Simulation summary

With transition-state theory on optB88-vdW//r²SCAN+rVV10 (no better than guessing on published processes), we obtain for the initial uptake of bis(acetylacetonato)dicarbonylruthenium after the inhibitor aniline (100 Pa; a layer with a one-molecule gap in each cell wherever it stays) on bare Ru(0001) versus methylated amorphous SiO2 (a model of SiOCH), with 2.8 Si-CH3 and 1.4 OH per nm² (precursor at 10 Pa) (remark: r2SCAN+rVV10 missed its lab check on sticking probabilities; first steps on ideal surfaces, not a film's selectivity; one patch of a glass that a learned potential made; the slab may have a lower form; this approach missed its lab check on selectivity; uptake on Ru(0001) may be too high; uptake on SiOCH is rough) a log10 of the uptake rate ratio of Ru(0001) to SiOCH at 250 °C of 7.9 and a log10 of the uptake rate ratio of Ru(0001) to SiOCH at 350 °C of 7.4.